r²SCAN gives intermetallic Ti<sub>2</sub>Rh (space group I4/mmm, tetragonal) a γ (most stable face and termination) of 2.29 J/m2 and a work function Φ for the most stable facet and termination of 4.23 eV.

r2SCAN+rVV10 gives intermetallic LaTh<sub>2</sub>Ni<sub>2</sub> (space group Cmmm, orthorhombic) a γ (most stable face and termination) of 0.76 J/m2 and a work function Φ for the most stable facet and termination of 2.91 eV.